DFT results

When CdSr2P2 [No. 156] is calculated with GGA-PBEsol, the single-crystal elastic constant C33 is 38.04 GPa, the single-crystal elastic constant C44 is 22.90 GPa, the ν_H is 0.257, the polycrystalline longitudinal sound velocity is 4.057 km/s, the polycrystalline shear wave velocity is 2.321 km/s and the Θ_D (elastic) is 253.4 K.
We ran GGA-PBEsol on AlCu2BaS4 [No. 121] and found that its single-crystal elastic constant C33 is 68.86 GPa, its single-crystal elastic constant C44 is 21.61 GPa, its ν_H is 0.348, its polycrystalline longitudinal sound velocity is 4.764 km/s, its polycrystalline shear wave velocity is 2.300 km/s and its Θ_D (elastic) is 282.4 K.